First-principles data

With r2SCAN+rVV10, we obtain for carbon ditelluride [P4₂/mnm] (at 2 GPa) (remark: doubtful) a CBM effective mass of 0.46 m_0.
With PBEsol+D3(BJ), we obtain for rock-salt ZnO [Fm-3m] (-1.5% uniaxial strain along [111]) a CBM effective mass of 0.20 m_0. As measured, unstrained ZnO (phase not stated) has an electron mass of 0.24 m_e (single crystal, bare mass, above LO phonon frequency, Faraday effect).
With r2SCAN+rVV10, we obtain for tin(II) bromide [Pnma] (+3% uniaxial strain along [001], other dimensions held) a CBM effective mass of 0.63 m_0.
With hybrid DFT (HSE06), we obtain for K₃BAs₂ [C2/c] a CBM effective mass of 0.53 m_0.
With DFT (PBEsol), we obtain for Cd₅BeS₃Te₃ [Cm] (-3.6% biaxial strain in the (001) plane, other dimensions held) a CBM effective mass of 0.13 m_0.
With hybrid DFT (HSE06), we obtain for orthorhombic BeSiN2 [Pna21] (+0.75% biaxial strain in the (001) plane) a CBM effective mass of 0.46 m_0.
With DFT (r2SCAN), we obtain for ordered Sr₅N₂Se₀.₅S₁.₅ [P1] (-3% biaxial strain in the (010) plane, other dimensions held) a CBM effective mass of 0.33 m_0.
With AK13, we obtain for Cd₅Pb₂S₆Se [R3m] a CBM effective mass of 1.53 m_0.
With PBEsol+SOC, we obtain for C₁₄H₂₂CuN₄ [P1̄] (at 0.5 GPa) (remark: doubtful) a CBM effective mass of 4.52 m_0.
With DFT (LDA), we obtain for chalcopyrite copper aluminum diselenide [I4̄2d] (+1.5% biaxial strain in the (100) plane) a CBM effective mass of 0.12 m_0.
With vdW-DF, we obtain for KAuCdS₂ [P2/c] (+0.5% uniaxial strain along [100]) a CBM effective mass of 0.45 m_0.
Calculations on InGa₅P₆ [Pmm2] (+2.25% shear strain between [100] and [010]) with DFT (LDA) (remark: doubtful) yield a CBM effective mass of 0.19 m_0.
With DFT (PBEsol), we obtain for SnZrGe₂O₈ [P4̄2m] a CBM effective mass of 0.23 m_0.
Calculations on Mg₂AgH₅ [Cmcm] with DFT (PBEsol) yield a CBM effective mass of 0.55 m_0.
Calculations on Lu₈O₈H₇F [R3m] (at 5 GPa) with DFT (r2SCAN) yield a CBM effective mass of 0.85 m_0.
Calculations on In2O2ClBr [Pmm2] (on the lattice of Tl2O2ClBr) with HSE06+D3 yield a CBM effective mass of 0.33 m_0.